First-principles data

formula, symmetry, theory, remark, "energy of mixing ΔE_mix (reference states: TiFe and TiCo, both in space group Pm-3m) [meV/atom]"
CoFeTi2, P4/mmm, PBE, doubtful: it includes the strain energy of another functional's geometry, 4.014